* bare Co(0001), surface Co atom (bonded to 9 Co, and to C and O of the adsorbate; 0.1 Å above the adsorbate-free surface's top heavy atom) beside intact adsorbed butanal, coverage 1.19 per nm²: r²SCAN+rVV10 shortest Co–Co bond length 2.41 angstrom, max. Co-Co bond distance 2.57 angstrom, bond length between surface Co and adsorbate C 1.99 angstrom, bond length between surface Co and adsorbate O 2.07 angstrom
* NH3 adsorbed on Rh(111) precovered with 2.5 Me-amd per nm², 1.57 nm² cell, Me-amd: N,N'-dimethylacetamidinate: rev-vdW-DF2 net Bader charge of the adsorbate 0.15 e, change in surface work function after adsorption -0.16 eV, highest harmonic wavenumber of the adsorbate 3439 cm⁻¹
* α-Al2O3, O–La complex (O_i–La_Al), charge 0, C1 symmetry, local vibrational mode: the 2nd highest of 2, mainly a stretch of Al-O: HSE06 at r²SCAN's lattice (remark: its lab check passed, but had no case like this; may lie within the host's longitudinal optical band) ω_harm 906 cm⁻¹
* gaseous Sn(MeCp)2⁺, doublet, rearranged, cation of: bis(methylcyclopentadienyl)tin: ωB97X-D3(BJ) ZPVE 6.039 eV
* α-cristobalite SiO2(101) with 4.9 single silanols per nm², reaction O-AlMeCl* + H2O2 → O-AlCl(OOH)* + CH4 (co-reactant's ligand exchange; following O-H* + AlMe2Cl → O-AlMeCl* + CH4; the grafted Al is bonded to one O and one OH of the surface), 1.63 nm² cell: r²SCAN+rVV10 (remark: not checked against measurements) reactant adsorption energy (negative if bound) -0.94 eV, reaction energy with reactants and products at infinite separation -1.54 eV, energy of the separated products relative to the separated reactants for the best site identified -1.62 eV, E(adsorbed products before desorption) − E(separated reactants) -1.75 eV, energy required to desorb the gaseous product 0.21 eV
* bixbyite In2O3 in Ia-3, Al on In's site next to Hf on In's site, charge +1, on the In site with 6 O at 2.18 Å and the In site with 6 O at 2.13 to 2.23 Å: DFT-r2SCAN (remark: such values missed their lab check) initial-state O 1s ΔBE referenced to the defect-free host (1 atom, distance to defect center 3.0 Å, algebraic minimum over 2 nonequivalent sites at that distance) 0.10 eV, O 1s BE shift vs. defect-free bulk in the initial-state approximation (single atom 3.0 Å from the defect centre, higher-valued of 2 environments at this distance) 0.39 eV, initial-state shift in O 1s core-electron binding energy (ΔCEBE) from its perfect-crystal value, for a single atom 3.6 Å from the defect center 0.42 eV, average change in oxygen 1s binding energy from its perfect-crystal value for 2 atoms 3.7 Å from the defect center (initial-state approximation) 0.43 eV, initial-state O 1s ΔBE referenced to the defect-free host (1 atom, distance to defect center 3.8 Å, algebraic minimum over 2 nonequivalent sites at that distance) 0.03 eV, O 1s BE shift vs. defect-free bulk in the initial-state approximation (single atom 3.8 Å from the defect centre, higher-valued of 2 environments at this distance) 0.35 eV
* ferroelectric orthorhombic (Pca2_1) Hf0.5Zr0.5O2(001) sandwiched between RuAl(110) electrodes under short-circuit conditions, 8 cation planes thick, ordered alloy, CsCl-type RuAl strained to fit the film, abrupt single-domain model, polarization counted from cubic fluorite, with 1/2 O removed for each outermost cation at its top interface, polarized toward the top interface: r²SCAN+rVV10 (remark: not checked against measurements) through-thickness electric field in the film (positive along P, negative against it) -0.2 MV/cm
* Ti-substituted Pca2₁ HfO2, 6.25% of cation sites, (111) film, -2% biaxial strain, Hf30Ti2O64 SQS cell, homogeneous polarization switching via Pbcm with O crossing the cation planes: DFT (LDA) (remark: the same calculation in r2SCAN+rVV10 missed its lab check; real films switch at far lower fields) forward-switching intrinsic E_c, from the steepest gradient of the energy–polarization path 18.4 MV/cm, intrinsic switching field from the maximum slope of the energy path, backward 17.3 MV/cm
* third transition state in the aqueous oxidation of the Si-Si bond of Si(SiH3)3-SiH3 (a cluster model of silicon) by H2O2 with HF, 3 further explicit waters, etchant at 1 mol/L, its parts already together, multistep oxidation; at this point: Si-O forms, O-O breaks and H transfer: ωB97M-V/SMD//B3LYP-D4 Wiberg bond index (WBI) for the Si-Si bond to the departing group 0.14, intrinsic atomic orbital partial charge on the central silicon atom -0.48 e, leaving Si atom charge (IAO) 1.04 e, Si-O Wiberg bond order (forming bond) 0.15
* Ir(111) at a terrace loading of 8.8 F/nm², etch step *IrF5 + *F → IrF6(g) (the Ir is an adatom, and takes F from the terrace), in-plane supercell area: 1.02 nm2: RPBE//r²SCAN+rVV10 (remark: not checked against measurements; a lower path may exist; the open-shell product is less sure; the path was followed in a higher electronic state) E_a,overall (largest rise from any state to a later one, incl. desorption) 1.09 eV
* beta-Si3N4, Os on the Si site (Os_Si), charge -1, spin 1/2, about Cs symmetry, nucleus: Os with 5 N at 1.89 to 2.46 Å, part of the defect and with the most spin: DD-PBE0 on HSE06 geometries net unpaired spin inside the atomic Voronoi polyhedron 0.655 electrons
* Ru(0001) fully covered with fcc-site H, C atom (in C16H40N4Ta, which has no bond to the surface; bonded to 2 H, N and C; one of 6 alike) of reacted Ta(NtBu)(NEt2)3 (turned into C16H40N4Ta (with H from the slab, with no bond to the surface)), surface concentration Γ = 0.63 nm⁻²: r²SCAN on r²SCAN+rVV10 geometries (remark: other products may be lower) Bader charge on C in the ground state 0.42 e, initial-state ΔBE(C 1s) range across like atoms (max − min) 0.69 eV
* Σ3 (111)[1-10] symmetric tilt CSL boundary in CsCl-type NiAl with Al substituted by Mg, Γ = 1/0.57 atoms/nm²: DFT-PBEsol (remark: not checked against measurements; the fracture surfaces are metastable) change in Griffith work of interfacial separation per solute atom (Rice-Wang, negative if embrittling), solute at the energetically preferred site on either fracture surface -0.80 eV
* cleavage of iodine from surface-bound SiIN(CH3)2, with SiN(CH3)2 and I both staying adsorbed, on Mo5Si3(110) terminated by silicon: RPBE//rev-vdW-DF2 activation energy from the adsorbed reactant 0.11 eV
* SiH3SiH2/NiSi2(111) (Si termination, CH2CHCH2 precoverage 5.2 nm⁻²), periodic surface cell of 1.15 square nanometres: rev-vdW-DF2 (remark: the surface itself rearranges; the layer rearranges into a higher form than its reference, and a lower one may exist; the layer has a lower arrangement that the search missed; the search may have missed a lower arrangement of the layer) net Bader charge of the adsorbate -0.19 e, change in surface work function after adsorption 0.08 eV, highest harmonic wavenumber of the adsorbate 2191 cm⁻¹
* P_Al at the CSL interface between NiAl(110) and bilayer graphene, one solute atom per 1.04 nm², matched at 9:20 surface cells, rotated by 30°, graphene strained by 0.8% and -1.2%: RPBE+D4 (remark: the same calculation in r2SCAN missed its lab check; an idealized interface, with no sites tried inside the graphene) Rice-Wang change in cleavage work per impurity atom (negative when embrittling), impurity left on the NiAl side of the cleaved interface 0.00 eV
* Ruddlesden-Popper Ba5Ti4O13, stress-free, space group Fmm2: r²SCAN+rVV10 (remark: not checked against measurements) effective coordination number of Ti 5.4, maximum atomic displacement of Ti relative to its ideal position 0.16 angstrom, maximum atomic displacement of O relative to its ideal position 0.11 angstrom
* the third transition state in the aqueous oxidation of the In-N bond of In(OH)2(H2O)-NH2 (a cluster model of InN) by Br2, 3 further explicit waters, etchant at 1 mol/L, multistep oxidation; at this point: In-Br forms and In-O breaks: B3LYP-D4/C-PCM In–N_LG distance (LG: leaving group) 2.400 angstrom, imaginary frequency magnitude 44 cm⁻¹, length of the forming In–Br bond 3.233 angstrom, angle between the incoming and leaving groups at the reaction center 68 degrees
* initially bare Cu2O(111), after adsorbing 4.8 HCl per nm², 1.24 nm² cell: HSE06//r²SCAN+rVV10 (remark: a rebuilt layer, which a real surface needn't reach) VBM of the upper half of the slab vs. vacuum -6.87 eV, CBM of the slab's upper half vs. vacuum -4.70 eV
* cubic Sc2O3 in Ia-3, no. 206, Mo in an interstitial position (Mo_i): DFT-HSE06 (remark: a lower state may be missing; less sure for a partly filled d or f shell; a charge may not be stable; the host's gap may be too narrow; this method missed its lab check) (2+/3+) triple donor level above the valence band 2.91 eV, (2+/3+) triple donor level below the conduction band 2.80 eV, (+/2+) double donor level above the valence band 3.06 eV, (+/2+) double donor level below the conduction band 2.65 eV
* vitreous Si4O5N2, reaction Si-O + HBr → Si-Br + H-O of one molecule with one Si-O bond, product of attack on Si bonded to 3 O and 1 N at one representative 1.66 Å bond, displacing O bonded to 2 Si at 93° to that bond: r²SCAN+rVV10 (remark: a learned potential made the glass; the attacked bond doesn't fully break) Bader charge on the attacked Si atom 3.12 e, partial charge (Bader) on the leaving O -1.51 e, Bader effective charge of the Br atom originating from the molecule -0.69 e, q_Bader(transferred H) 0.69 e
* Pmc21 MgZnO2 doped with 1.3×10^21 cm^-3 Nb on Mg sites (6.25% substitution), chemically ordered alloy, periodic neutral impurities, r2SCAN lattice of the undoped host, spin-orbit coupling neglected: TASK on r²SCAN geometries (remark: not checked against measurements) theoretical average majority-spin in-gap impurity band energy relative to the VBM 3.33 eV, theoretical E_bottom(in-gap impurity band, majority spin) − E_V 3.32 eV, theoretical in-gap IB maximum, E_max − E_v (majority spin) 3.34 eV, occupation of the spin-up (majority) impurity band in the bandgap 100 %, percentage niobium character of the dopant-induced in-gap band in the majority spin channel 80 %, weight on the first coordination shell of Nb of the majority-spin impurity band (IB) within the bandgap 14 %
* amorphous InGaZnO4 generated with a cooling rate of 270 K/ps, O atom (bonded to 1 In and 3 Zn; 2.68 Å from the defect) at an O vacancy with one H 2.7 Å away (charge -1; as H on metal; the missing O was bonded to 1 In, 1 Ga and 1 Zn; the metals nearest to the vacant site are In at 1.3 Å, Ga at 1.6 Å, Zn at 2.7 Å, In at 3.1 Å and Ga at 3.4 Å): LAK on r²SCAN geometries (remark: such values missed their lab check; a learned potential made the glass; metals trap two of the electrons, and in HSE06 such forms are almost never as stable as charge +1) C_Q(¹⁷O) -1.52 MHz
* gas-phase metathesis of Pt(CH3)2(CO)2 with SiH3N(CH3)2 to form Pt(N(CH3)2)(CH3)(CO)2 and SiH3CH3: PW6B95-D3(BJ)//ωB97X-D3(BJ) (remark: not checked against measurements) H(products) − H(reactants) at 298 K 51.0 kJ/mol